Simulation summary

Compound; Case; Theory; Remark; Result
perovskite phase of CaZrO3; (001) film at +3% biaxial strain, space group Cc, pseudocubic axes a ≤ b, single domain at 0 K and fixed strain; DFT-LDA; not checked against measurements; "relative permittivity normal to the film between −1 and +1 MV/cm 19.6; change in out-of-plane polarization from 0 to 1 MV/cm, for the stiffer sign of the field 1.64 μC/cm2; energy-storage density W at 1 MV/cm normal to the film in the stiffer sense 0.82 J/cm³"
anatase TiO2 with 1 Hf for Ti in 8 formula units; (001) film at +2% biaxial strain, space group P2, the ideal anatase cell's axes a ≤ b, single domain at 0 K and fixed strain; DFT (PBEsol); "the same calculation in r2SCAN+rVV10 missed its lab check; the cell is polar, so this may be a frozen ferroelectric's response"; "relative permittivity normal to the film between −1 and +1 MV/cm 34.7; out-of-plane polarization change ΔP_⊥ under an applied field of 1 MV/cm 2.98 μC/cm2; stored energy density at an out-of-plane field of 1 MV/cm 1.50 J/cm³"
rutile TiO2 with 1 Ti replaced by La and 1 interstitial hydrogen in a supercell of 8 formula units; lowest-energy ordering found, stress-free lattice, symmetry P1, ideal rutile axes chosen so that a ≤ b, single domain, mechanically clamped response at 0 K; r²SCAN+rVV10 with PBEsol's Born charges and ε∞; "this method missed its lab check; the rutile cell is partly reconstructed; undoped rutile TiO2 comes out much too soft"; "large-signal ε_r (E ∥ c, ±1 MV/cm) 54.9; field-induced polarisation along c at 1 MV/cm, stiffer sense 4.47 μC/cm2; volumetric energy density stored at a c-axis bias of 1 MV/cm of the stiffer polarity 2.19 J/cm³; field-induced polarization at 1 MV/cm along c (softer field polarity) 5.08 μC/cm2; energy stored per unit volume at 1 MV/cm with the field along c in the more easily polarised sense 2.60 J/cm³"
anatase-phase TiO2 doped with 1 Ti-site and 1 interstitial Be per 8-formula-unit cell; space group P1, lowest-energy configuration sampled, fully relaxed at zero pressure, a ≤ b in the parent anatase frame, single domain, strain held fixed, 0 K; DFT-LDA; "the same calculation in r2SCAN+rVV10 missed its lab check; the cell is polar, so this may be a frozen ferroelectric's response"; "differential permittivity along b averaged over fields from −1 to +1 MV/cm 49.0; change in b-axis polarization from 0 to 1 MV/cm, for the stiffer sign of the field 4.14 μC/cm2; stored energy density U under an electric field of 1 MV/cm in the less polarizable sense along b 2.05 J/cm³; change in polarization on applying 1 MV/cm along the softer of the ±b directions 4.35 μC/cm2; stored energy density at 1 MV/cm along the b axis for the softer field polarity 2.19 J/cm³"
perovskite CaTiO3 with 1 Ca replaced by La and 1 Ti by Ga in a supercell of 8 formula units; one special quasirandom structure, stress-free geometry, space group P1, pseudocubic a ≤ b ≤ c, mechanically clamped single domain at 0 K; r²SCAN+rVV10 with PBEsol's Born charges and ε∞; "this method missed its lab check; the cell is polar, so this may be a frozen ferroelectric's response; r2SCAN+rVV10 overestimates undoped CaTiO3's permittivity"; "differential permittivity along b averaged over fields from −1 to +1 MV/cm 126; change in b-axis polarization from 0 to 1 MV/cm, for the stiffer sign of the field 9.87 μC/cm2; stored energy density U under an electric field of 1 MV/cm in the less polarizable sense along b 4.14 J/cm³; change in polarization on applying 1 MV/cm along the softer of the ±b directions 12.30 μC/cm2; stored energy density at 1 MV/cm along the b axis for the softer field polarity 4.62 J/cm³"
anatase cell of 8 TiO2 units with 6 of its titanium atoms replaced by zirconium; single quasi-random structure, sp. gr. P-1, a ≤ b (ideal anatase axes), single domain at 0 K, cell fixed at its stress-free shape and volume; DFT (PBEsol); the same calculation in r2SCAN+rVV10 missed its lab check; "differential permittivity along b averaged over fields from −1 to +1 MV/cm 27.8; P_ind along b at 1 MV/cm 2.37 μC/cm2; energy-storage density W at E = 1 MV/cm (E ∥ b) 1.18 J/cm³"
anatase TiO2 with 2 Ga for Ti and 1 W for Ti in 8 formula units; lowest arrangement found, stress-free, space group Cm, the ideal anatase cell's axes a ≤ b, single domain at 0 K and fixed strain; DFT (PBEsol); the same calculation in r2SCAN+rVV10 missed its lab check; "differential permittivity along b averaged over fields from −1 to +1 MV/cm 45.2; change in b-axis polarization from 0 to 1 MV/cm, for the stiffer sign of the field 3.81 μC/cm2; stored energy density U under an electric field of 1 MV/cm in the less polarizable sense along b 1.85 J/cm³; change in polarization on applying 1 MV/cm along the softer of the ±b directions 4.02 μC/cm2; stored energy density at 1 MV/cm along the b axis for the softer field polarity 1.99 J/cm³"
Ruddlesden-Popper Ca3Hf2O7; (001) film at 0% biaxial strain, space group Cmc21, the ideal Ruddlesden-Popper cell's axes a ≤ b, single domain at 0 K and fixed strain; r²SCAN+rVV10 with PBEsol's Born charges and ε∞; not checked against measurements; "relative permittivity normal to the film between −1 and +1 MV/cm 18.7; out-of-plane polarization change ΔP_⊥ under an applied field of 1 MV/cm 1.56 μC/cm2; stored energy density at an out-of-plane field of 1 MV/cm 0.78 J/cm³"